Within r2SCAN, the 237Np Mössbauer spectrum of Na3Pa2NpN6 (space group C2/m, No. 12) is found to have a neptunium isomer shift referenced to NpAl2 of -27 mm/s.
Within r2SCAN, the 237Np Mössbauer spectrum of Li2AgNpSe4 (space group P2/m, No. 10) is found to have a neptunium isomer shift referenced to NpAl2 of -1 mm/s.